Computed values

| Formula | Symmetry | Case | Theory | Result |
|---|---|---|---|---|
| KNCO | No. 160 | - | DFT (r2SCAN) | volume 19.8 Å³/atom |
| ordered ScCo2Sn0.5Ge0.5 | No. 129 | lattice fixed to that of Sc2Ir4SnGe | DFT (PBEsol) | elastic constant C33 105.6 GPa; elastic constant C44 44.41 GPa; Poisson's ratio (Hill average) 0.245; longitudinal speed of sound in a polycrystal 4.529 km/s; transverse speed of sound in a polycrystal 2.633 km/s; elastic Debye temperature 348.2 K |
| LaCo | P63/mmc | -1% biaxial strain in the (0001) plane | MACE-MPA-0 (machine-learned potential) | energy relative to the unstrained cell 1.573 meV/atom; mean in-plane stress, positive in tension -1.102 GPa |
| URe2 | No. 227 | - | WC | net moment 0.23 μB/atom |